Computed values

Within r²SCAN+rVV10, MgHg3O4 (space group C2/m) is found to have a theoretical Eg^dir of 2.02 eV.

GaGe3N5 (space group Pm) (no spin) was studied in DFT (r2SCAN), where its density ρ equals 5.47 g/cm3 and its cohesive energy of the solid equals 4.50 eV atom⁻¹.

cubic Pd4Mn3Te4 (space group P-43m, no. 215) was studied in DFT (r2SCAN), where its maximum local magnetic moment equals 4.28 Bohr magnetons, its saturation magnetization equals 0.65 T, its Fermi-level spin polarization magnitude equals 57 % and its energy by which FM order is favored over the best competing order equals 33 meV per magnetic atom.

Within DFT (r2SCAN), monoclinic Mo2Zr2Si (space group P2_1/m, no. 11) is found to have a net magnetization of 0.00 μB/atom.

trigonal Bi4Sn2GaAg (space group P3m1, no. 156) was studied in r²SCAN+rVV10, where its density ρ equals 8.43 g/cm3, its ΔE vs. competing phases equals 39 meV/atom, its cohesive energy of the solid equals 2.88 eV atom⁻¹ and its DOS at the Fermi level equals 0.12 per eV per atom.

Within hybrid DFT (HSE06), Ca2MgZnAs2I2 (space group P3m1) is found to have a V/N of 30.2 A^3/atom.

Within DFT (r2SCAN), Nb3Ni (space group Pm-3n) is found to have a shear modulus G of 85 GPa and a modulus of elasticity of 221 GPa.

Within DFT (r2SCAN), Ca4SiO2 (space group Pnma) is found to have a density ρ of 2.62 g/cm3, a ΔE vs. competing phases of 262 meV/atom, a cohesive energy of the solid of 4.50 eV atom⁻¹ and a DOS at the Fermi level of 0.22 per eV per atom.

Within r²SCAN+U, monoclinic TiSrBaF6 (space group P2_1, no. 4) is found to have an E_form of -3.90 eV atom⁻¹.

LiMnP (space group R-3m) was studied in r²SCANh, where its E_form equals -0.79 eV atom⁻¹.

Within DFT (r2SCAN), cubic Pt3BiO4 (space group Pm-3n, no. 223) is found to have an E_form of -0.46 eV atom⁻¹.

Within DFT (r2SCAN), triclinic MoAl2O5 (space group P-1, no. 2) is found to have a density ρ of 4.51 g/cm3, a ΔE vs. competing phases of 57 meV/atom and a cohesive energy of the solid of 6.18 eV atom⁻¹.

rhombohedral Ti3Cu2TlRb3Se8 (space group R-3m, no. 166) was studied in DFT (r2SCAN), where its bulk modulus K equals 50 GPa.

Within DFT (r2SCAN), triclinic BeB2O4 (space group P-1, no. 2) is found to have a net magnetization of 0.00 μB/atom.

monoclinic BaMo2O16P4 (space group P2_1/c, no. 14) was studied in the RPA on the spins' coupling (on r²SCAN+U's orbitals) (remark: too small to rank the orders), where its E_AFM − EFM (RPA) equals -1 meV per magnetic atom.

trigonal BiCo2Hf (space group P3, no. 143) was studied in r²SCAN+rVV10 (remark: the magnetic order is undecided), where its net magnetization equals 0.45 μB/atom.